First-principles data

gas-phase electron-impact dissociative ionization e + AlClBr → AlCl⁺ + Br + 2e by CCSD(T)//ωB97X-D3(BJ) (remark: not checked against measurements) → thermodynamic threshold energy at 0 K 11.52 eV
the gas-phase dissociative electron attachment e⁻ + Ru(allyl)I → RuI⁻ + allyl by r2SCAN-D4//ωB97X-D3(BJ) (remark: not checked against measurements) → thermodynamic threshold energy at 0 K 1.55 eV
the gas-phase ion-pair formation e⁻ + Si(O)HBr → SiOBr⁺ + H⁻ + e⁻ by r2SCAN-D4//ωB97X-D3(BJ) (remark: not checked against measurements) → thermodynamic threshold energy at 0 K 11.79 eV
the gas-phase ion-pair formation e⁻ + ZnCl(NEtMe) → ZnCl⁻ + NEtMe⁺ (rearranged) + e⁻ by B2GP-PLYP-D3(BJ)//ωB97X-D3(BJ) (remark: not checked against measurements) → thermodynamic threshold energy at 0 K 5.98 eV
the gas-phase dissociative ionization e⁻ + Ge(CF3) → Ge + CF3⁺ + 2 e⁻ by r2SCAN-D4//ωB97X-D3(BJ) (remark: not checked against measurements; an atom's spin-orbit lowering may be too small) → thermodynamic threshold energy at 0 K 11.58 eV
gas-phase ion-pair dissociation e⁻ + TaI$_{2}$ → TaI⁺ + I⁻ + e⁻ by PBE0-D3(BJ)//ωB97X-D3(BJ) (remark: not checked against measurements; a ground state's spin is unsure) → thermodynamic threshold energy at 0 K 7.93 eV
electron-induced loss of a singly charged fluorine cation from gas-phase SiHF$_{3}$ leaving neutral SiHF$_{2}$ and 2 free electrons by PBE0-D3(BJ)//ωB97X-D3(BJ) (remark: not checked against measurements) → thermodynamic threshold energy at 0 K 24.15 eV
electron-induced loss of a singly charged chlorine cation from gas-phase GeCl$_{3}$(NH$_{2}$) leaving neutral GeCl$_{2}$(NH$_{2}$) and 2 free electrons by B2GP-PLYP-D3(BJ)//ωB97X-D3(BJ) (remark: not checked against measurements) → thermodynamic threshold energy at 0 K 16.72 eV
the gas-phase dissociative ionization e⁻ + Mo(iPrCp)H2 → MoH2⁺ (rearranged) + iPrCp + 2 e⁻ by PBE0-D3(BJ)//ωB97X-D3(BJ) (remark: not checked against measurements) → thermodynamic threshold energy at 0 K 10.48 eV
gas-phase dissociative electron attachment e⁻ + HfMe(NMe2) → Hf(NMe2) + CH3⁻ by B2GP-PLYP-D3(BJ)//ωB97X-D3(BJ) (remark: not checked against measurements; the spin-orbit correction may lower a closed shell slightly too much) → thermodynamic threshold energy at 0 K 3.07 eV
gas-phase dissociative electron attachment e⁻ + nBuOH → CH3CH2CH2CH2O + H⁻, parent molecule: 1-butanol by B2GP-PLYP-D3(BJ)//ωB97X-D3(BJ) (remark: not checked against measurements) → thermodynamic threshold energy at 0 K 3.80 eV
reaction LuI$_{3}$(g) + e⁻ → LuI$_{2}$⁻(g) + I(g) by CCSD(T)//ωB97X-D3(BJ) (remark: not checked against measurements) → thermodynamic threshold energy at 0 K 1.71 eV
electron-induced loss of a singly charged chlorine cation from gas-phase SbClBr$_{2}$ leaving neutral SbBr$_{2}$ and 2 free electrons by PBE0-D3(BJ)//ωB97X-D3(BJ) (remark: not checked against measurements) → thermodynamic threshold energy at 0 K 16.26 eV
electron-induced loss of a singly charged hydrogen cation from gas-phase GaH$_{2}$(OH$_{2}$) leaving neutral GaH(OH$_{2}$) and 2 free electrons by PBE0-D3(BJ)//ωB97X-D3(BJ) (remark: not checked against measurements) → thermodynamic threshold energy at 0 K 15.42 eV
dissociative attachment process e + AlBrI$_{2}$ → I⁻ + AlBrI in the gas phase by ωB97M-V//ωB97X-D3(BJ) (remark: not checked against measurements) → thermodynamic threshold energy at 0 K 0.41 eV
negative-ion formation pathway P(CF$_{3}$) + e⁻ → CF$_{3}$⁻ + P in the gas phase by r2SCAN-D4//ωB97X-D3(BJ) (remark: not checked against measurements) → thermodynamic threshold energy at 0 K 1.05 eV
gas-phase ion-pair dissociation e⁻ + CH$_{2}$BrI → CH$_{2}$I⁺ + Br⁻ + e⁻ by B2GP-PLYP-D3(BJ)//ωB97X-D3(BJ) (remark: not checked against measurements) → thermodynamic threshold energy at 0 K 7.75 eV
gas-phase dissociative ionization e⁻ + IrCp(NCMe) → Ir(NCMe)⁺ + Cp + 2 e⁻, NCMe: acetonitrile by r2SCAN-D4//ωB97X-D3(BJ) (remark: not checked against measurements) → thermodynamic threshold energy at 0 K 10.63 eV
gas-phase ion-pair formation e⁻ + SbMe3 → SbMe2⁺ + CH3⁻ + e⁻ by CCSD(T)//ωB97X-D3(BJ) (remark: not checked against measurements) → thermodynamic threshold energy at 0 K 9.93 eV
gas-phase electron-impact dissociative ionization e + MoO$_{2}$I$_{2}$ → MoO$_{2}$I⁺ + I + 2e by CCSD(T)//ωB97X-D3(BJ) (remark: not checked against measurements; some of this molecule's thresholds have a large triples correction) → thermodynamic threshold energy at 0 K 11.78 eV
gas-phase dissociative electron attachment e⁻ + tBuCHO → tBu⁻ + HCO, parent molecule: 2,2-dimethylpropanal by B2GP-PLYP-D3(BJ)//ωB97X-D3(BJ) (remark: not checked against measurements) → thermodynamic threshold energy at 0 K 3.45 eV
the gas-phase dissociative ionization e⁻ + SiH2(vinyl) → SiH(vinyl) + H⁺ + 2 e⁻ by CCSD(T)//ωB97X-D3(BJ) (remark: not checked against measurements) → thermodynamic threshold energy at 0 K 16.40 eV
gas-phase ion-pair formation e⁻ + MoCl(NMe2) → MoCl⁺ + NMe2⁻ + e⁻ by PBE0-D3(BJ)//ωB97X-D3(BJ) (remark: not checked against measurements) → thermodynamic threshold energy at 0 K 10.66 eV
gas-phase dissociative electron attachment e⁻ + Cu(dmap) → Cu⁻ + dmap, dmap: 1-dimethylamino-2-propoxo by PBE0-D3(BJ)//ωB97X-D3(BJ) (remark: not checked against measurements) → thermodynamic threshold energy at 0 K 1.69 eV
the gas-phase dissociative ionization e⁻ + As(OEt)2 → As(OEt) + OEt⁺ (rearranged) + 2 e⁻ by CCSD(T)//ωB97X-D3(BJ) (remark: not checked against measurements) → thermodynamic threshold energy at 0 K 9.38 eV
gas-phase dissociative ionization e⁻ + SbH2(tBu) → SbH(tBu)⁺ (rearranged) + H + 2 e⁻ by CCSD(T)//ωB97X-D3(BJ) (remark: not checked against measurements) → thermodynamic threshold energy at 0 K 10.38 eV
production of NH$_{2}$⁻ plus TiCl(NH$_{2}$)$_{2}$ by dissociative attachment of a free electron to vapor-phase TiCl(NH$_{2}$)$_{3}$ by PBE0-D3(BJ)//ωB97X-D3(BJ) (remark: not checked against measurements) → thermodynamic threshold energy at 0 K 2.91 eV
gas-phase dissociative electron attachment e⁻ + SiCl2(NMe2)2 → SiCl(NMe2)2 + Cl⁻ by B2GP-PLYP-D3(BJ)//ωB97X-D3(BJ) (remark: not checked against measurements) → thermodynamic threshold energy at 0 K 1.36 eV
gas-phase electron-impact dissociative ionization e + IrOF$_{4}$ → IrF$_{4}$⁺ + O + 2e by ωB97M-V//ωB97X-D3(BJ) (remark: not checked against measurements; a ground state's spin is unsure) → thermodynamic threshold energy at 0 K 14.70 eV
the gas-phase dissociative electron attachment e⁻ + InCp → In + Cp⁻ by B2GP-PLYP-D3(BJ)//ωB97X-D3(BJ) (remark: not checked against measurements) → thermodynamic threshold energy at 0 K 1.50 eV
gas-phase dissociative ionization e⁻ + TaMe → Ta + CH3⁺ + 2 e⁻ by CCSD(T)//ωB97X-D3(BJ) (remark: not checked against measurements; an atom's spin-orbit lowering may be too small) → thermodynamic threshold energy at 0 K 12.25 eV
the gas-phase ion-pair formation e⁻ + IrOBr2 → IrBr2⁺ + O⁻ + e⁻ by B2GP-PLYP-D3(BJ)//ωB97X-D3(BJ) (remark: not checked against measurements; a ground state's spin is unsure) → thermodynamic threshold energy at 0 K 12.81 eV